DFT results

1. gaseous InCl3(PMe3), name: trichloro(trimethylphosphine)indium: binary-encounter-Bethe (BEB) theory on Hartree-Fock orbitals with an ωB97M-V threshold (remark: not checked against measurements) total electron-impact ionization cross section at 10 eV 0.00538 Å², total electron-impact ionization cross section at 12 eV 0.433 Å², total electron-impact ionization cross section at 15 eV 3.06 Å², total electron-impact ionization cross section at 20 eV 8.47 Å², total electron-impact ionization cross section at 30 eV 16.1 Å², total electron-impact ionization cross section at 50 eV 22.6 Å²
2. hydroxylated monoclinic HfO2(-111), with 2.3 terminal OH and 2.3 bridging OH per nm², after adsorbing 3.1 HF per nm², 1.31 nm² cell: HSE06//r2SCAN+rVV10 highest occupied level of the slab's upper half (relative to vacuum) -7.79 eV, lowest unoccupied level of the slab's upper half (relative to vacuum) -1.73 eV
3. SnF3(C2H4)⁺ formation from gas-phase SnF4(C2H4) (e⁻ + SnF4(C2H4) → SnF3(C2H4)⁺ + F + 2e⁻): ωB97M-V//ωB97X-D3(BJ) (remark: not checked against measurements) thermochemical threshold energy at 0 K 12.65 eV
4. isolated neutral Ti–W diatomic system, lowest electronic state found, relative to the separate atoms: scalar-relativistic PBE0 (remark: not checked against measurements) interaction energy (0.7 Å apart) 639.9 eV, interaction energy (0.8 Å apart) 365.8 eV, interaction energy (0.9 Å apart) 212.4 eV
5. initially bare RuAl(110), after adsorbing 4.0 N per nm², removal of one surface atom as Ru(g), 1.00 nm² cell: RPBE//r2SCAN+rVV10 (remark: not checked against measurements; an upper bound; r2SCAN+rVV10's magnetism here may be an artefact) removal energy (at the easiest site found, with any ligands taken from the surface) 7.44 eV
6. hydroxylated wurtzite ZnO(0001), with 5.6 bridging OH per nm², band of the bend of OH bonded to three Zn (the lower in wavenumber of 2 such; one mode per cell) at the reacting site before the step O-H* + SiMe3(NMe2) → O-SiMe3* + HNMe2, 1.1 nm² cell: rev-vdW-DF2 (remark: such values missed their lab check in r2SCAN+rVV10; the slab has an unscreened polarization field; less sure, as it couples to atoms that were held) harmonic wavenumber 432 cm-1
7. bcc W(110) / 7 atomic planes of Ta-terminated rock-salt TaN(111) / fcc Cu(111) junction, listed from the bottom up, matched at 10:9:12 surface cells, strained by up to 4.1%, each crystal's close-packed rows turned from the last one's by 0° then 29°: r2SCAN + Landauer transport (remark: this method missed its lab check on sharp joins of pure metals; an idealized interface; a lower structure may exist) specific resistance 3.38 fΩ m², mean electron reflection probability (incident from the lower W) 73.0 %, mean electron reflection probability (incident from the upper Cu) 79.7 %, Landauer conductance per area 0.2259 ×10¹⁵ S/m²
8. α-quartz SiO2 (P3221), C substitutional on O next to a C substitutional on O, charge +1, spin 1/2, about C1 symmetry, nucleus: Si with 3 O at 1.60 to 1.61 Å and 1 C at 1.87 Å, 1.87 Å from the atom with the most spin: HSE06 hybrid DFT (remark: this charge is never the stable one; the isotropic part lacks core polarization) isotropic ²⁹Si hyperfine coupling a -38.3 MHz, axial ²⁹Si hyperfine coupling b (A∥ = a + 2b) -5.14 MHz
9. bare TiN(100) surface, C atom (bonded to 2 H, C and S) of intact adsorbed EtSH, coverage 0.86 per nm²: r2SCAN ΔSCF on r2SCAN+rVV10 geometries (remark: not checked against measurements; the hole is probably overscreened in this small cell) core-level C 1s binding-energy shift (relative to C bonded to 2 H, C and S in gaseous EtSH, after adding the adsorbate-free surface's work function) -2.28 eV, final-state (screening) part of the C 1s shift (relative to C bonded to 2 H, C and S in gaseous EtSH, after adding the adsorbate-free surface's work function) -2.74 eV
10. amorphous In-Ga-Zn-O (In:Ga:Zn = 1:3:2), Zn atom (bonded to 5 O; to 3 O without the defect; 2.40 Å from the defect) at an O vacancy (charge +2; the missing O was bonded to 1 In, 1 Ga and 1 Zn; nearest metals Zn at 2.4 Å, In at 2.5 Å, Ga at 2.8 Å, Zn at 3.1 Å and Zn at 3.3 Å): LAK on r2SCAN geometries (remark: such values missed their lab check; a learned potential made the glass) quadrupole coupling C_Q of ⁶⁷Zn 22.2 MHz
11. hydroxylated monoclinic ZrO2(-111), with 4.5 bridging OH per nm², reaction O-H* + HfCl4 → O-HfCl3* + HCl at a full inhibitor layer of butanethiol (bound by BuSH + OH* → C4H9S* + H2O; 3.0 per nm²), 1.33 nm² cell: HSE06-D3(BJ)//r2SCAN+rVV10 (remark: not checked against measurements) reaction energy (from the separated reactants to the separated products) -1.40 eV
12. [Ga(C2H7NO)(H2O)4]³⁺ dissolved in water, octahedral, singlet, ligand bound by 1 alcohol OH and 1 amine N, protonated at coordinated alcohol O; ligand, in any protonation state: ethanolamine: ωB97M-V/SMD//B3LYP-D4 with 12 explicit outer waters total intrinsic atomic orbital charge on the outer waters 0.88 e